r²SCAN gives the point defect Rh<sub>Co</sub> in CoPdP [P4/nmm, #129] (on 1 of 8 sublattice sites) a density of states within about 0.4 eV of the Fermi energy of 0.276 states/eV per atom. r²SCAN+rVV10 gives the point defect Ir<sub>Pt</sub> (site 1 of 3) in Sr<sub>2</sub>HfPt<sub>4</sub>Ge<sub>3</sub> [C222, #21] (on 1 of 12 sublattice sites) a density of states within about 0.4 eV of the Fermi energy of 0.529 states/eV per atom. HSE predicts that the point defect Si<sub>Ga</sub> in Sc<sub>4</sub>RuCu<sub>2</sub>Ga [R-3m, #166] (on 1 of 4 sublattice sites) has a density of states within about 0.4 eV of the Fermi energy of 0.467 states/eV per atom. GGA-PBEsol gives Ga substituting for In (site 1 of 2) in InSb [Cmcm] (8.33% Ga) (remark: doubtful: the k-mesh, or the interpolation on it, may be too coarse) a density of states within about 0.4 eV of the Fermi energy of 0.365 states/eV per atom. rMS-RPBEl gives the point defect Sn<sub>In</sub> (site 1 of 5) in Ba<sub>2</sub>AgIn<sub>7</sub> [C222, #21] (on 1 of 21 sublattice sites) a density of states within about 0.4 eV of the Fermi energy of 0.363 states/eV per atom. GGA-PBEsol gives Cd substituting for Ta in L12 TaIr3 [Pm-3m] (1 in 8) a density of states within about 0.4 eV of the Fermi energy of 0.534 states/eV per atom. GGA-PBEsol predicts that HfTa<sub>4</sub>C<sub>3</sub>N [Cm, #8] has a density of states within about 0.4 eV of the Fermi energy of 0.401 states/eV per atom and an energy of mixing ΔE<sub>mix</sub> (reference states: HfTa<sub>4</sub>N<sub>4</sub> and HfTa<sub>4</sub>C<sub>4</sub>, both in space group I4/m) of -1.279 meV/atom. r²SCAN predicts that the point defect Bi<sub>Sc</sub> (site 2 of 2) in Sc<sub>3</sub>Hf<sub>2</sub>ZrN<sub>6</sub> [C2/m, #12] (on 1 of 12 sublattice sites) has a density of states within about 0.4 eV of the Fermi energy of 0.234 states/eV per atom.